First-principles data

* gallium mononitride (GaN), F at an interstitial site (F<sub>i</sub>), charge -1: r2SCAN (remark: such values missed their lab check, which had only other elements) initial-state E<sub>B</sub>(defective) − E<sub>B</sub>(pristine) for Ga 2p, averaged over 3 atoms 2.0 Å from the defect center -0.59 eV, initial-state E<sub>B</sub>(defective) − E<sub>B</sub>(pristine) for Ga 2p, averaged over 3 atoms 2.6 Å from the defect center -0.36 eV, initial-state E<sub>B</sub>(defective) − E<sub>B</sub>(pristine) for Ga 2p, averaged over 3 atoms 3.8 Å from the defect center -0.43 eV
* InGaZnO4 [P2/m], Sc on Ga's site, Ga and Zn ordered in rows, charge 0: r2SCAN (remark: such values missed their lab check, which had only other elements) Ga 2p E<sub>B</sub>(defective) − E<sub>B</sub>(pristine) in the initial-state picture for an atom 3.1 Å from the defect centre 0.00 eV, initial-state E<sub>B</sub>(defective) − E<sub>B</sub>(pristine) for Zn 2p, averaged over 2 atoms 3.2 Å from the defect center 0.03 eV, initial-state E<sub>B</sub>(defective) − E<sub>B</sub>(pristine) for Zn 2p, averaged over 3 atoms 3.3 Å from the defect center 0.01 eV, initial-state E<sub>B</sub>(defective) − E<sub>B</sub>(pristine) for Ga 2p, averaged over 2 atoms 3.3 Å from the defect center -0.06 eV, Zn 2p E<sub>B</sub>(defective) − E<sub>B</sub>(pristine) in the initial-state picture for an atom 3.4 Å from the defect centre 0.02 eV, In 3d E<sub>B</sub>(defective) − E<sub>B</sub>(pristine) in the initial-state picture for an atom 3.7 Å from the defect centre 0.00 eV
* gallium monoarsenide (GaAs), complex of B on the Ga site and a Ga vacancy defect (B<sub>Ga</sub>–Vac<sub>Ga</sub>), charge -3: r2SCAN (remark: such values missed their lab check, which had only other elements; one k-point can split like atoms by about 0.3 eV) initial-state E<sub>B</sub>(defective) − E<sub>B</sub>(pristine) for Ga 2p, averaged over 2 atoms 3.2 Å from the defect center -0.71 eV, initial-state E<sub>B</sub>(defective) − E<sub>B</sub>(pristine) for Ga 2p, averaged over 2 atoms 3.3 Å from the defect center -0.71 eV, initial-state E<sub>B</sub>(defective) − E<sub>B</sub>(pristine) for Ga 2p, averaged over 2 atoms 4.4 Å from the defect center -0.79 eV, average initial-state Ga 2p core-level shift (CLS, binding-energy scale) from pristine bulk for 4 atoms in the shell 5.2 Å from the defect center, lower in value of the shell's 2 environments -0.80 eV, initial-state Ga 2p core-level binding energy shift relative to the pristine crystal, averaged over 2 atoms at 5.2 Å from the defect center (higher value of 2 inequivalent site types at that distance) -0.42 eV
* beta-gallium sesquioxide, complex of Ge on the Ga site and N on the O site (Ge<sub>Ga</sub>–N<sub>O</sub>), charge 0, on the Ga site with 4 O at 1.84 to 1.87 Å and the O site with 4 Ga at 1.87 to 2.07 Å: r2SCAN (remark: such values missed their lab check, which had only other elements) Ga 2p E<sub>B</sub>(defective) − E<sub>B</sub>(pristine) in the initial-state picture for an atom 2.5 Å from the defect centre -0.25 eV, initial-state E<sub>B</sub>(defective) − E<sub>B</sub>(pristine) for Ga 2p, averaged over 2 atoms 2.6 Å from the defect center -0.27 eV, Ga 2p E<sub>B</sub>(defective) − E<sub>B</sub>(pristine) in the initial-state picture for an atom 3.2 Å from the defect centre 0.18 eV